1. an O vacancy near the interface of amorphous Al2O3 on amorphous SiO2, 0.1 Å into the amorphous SiO2 from interface 2, at a site bonded to 1 Al + 1 Si: DFT-r2SCAN (remark: one site in one model; a metastable level in HSE06; includes a wider rearrangement of the stack; not converged with the cell's size; the same calculation in HSE06 missed its lab check) transition level above valence band of amorphous Al2O3 (+1/0) 0.69 eV